Calculated properties

According to hybrid DFT (HSE06), CuBSeS (Cc) has a calculated electronic band gap of 2.37 eV.

According to DFT (r2SCAN), Re₂Y (P6₃/mmc) has a mass per unit volume of 13.75 g cm⁻³, an energy relative to competing phases of -174 meV/atom, a cohesion energy of 6.63 eV/atom and a density of states at the Fermi level of 0.71 per eV per atom.

At the DFT (r2SCAN) level, YCuS2 (C2/m) shows a formation energy of -1.52 eV/atom.

According to r2SCAN+rVV10, PbS2 (I4/mcm) has a magnetic moment per atom of 0.00 μB/atom.